1. TaZnO<sub>3</sub>F (space group P-1), evaluated at temperature T = 300 K: r²SCAN lattice contribution to the thermal conductivity 3.0 W/mK, κ<sub>lat</sub> without phonon-isotope scattering 3.0 W/mK, κ<sub>L</sub> at 100 nm grain size 2.4 W/mK, phonon thermal diffusivity D<sub>ph</sub> 1.2 mm²/s, C<sub>V</sub> per unit volume 2.54 MJ/(m³ K), anharmonic linewidth/frequency (heat-capacity-weighted, %) 4.2
2. CuLa<sub>3</sub>SiSe<sub>7</sub> (space group P6<sub>3</sub>), evaluated at temperature T = 300 K: r²SCAN+rVV10 a-axis lattice thermal conductivity 1.7 W/mK, phonon thermal conductivity along b 1.7 W/mK, κ<sub>ph</sub> ∥ c 2.2 W/mK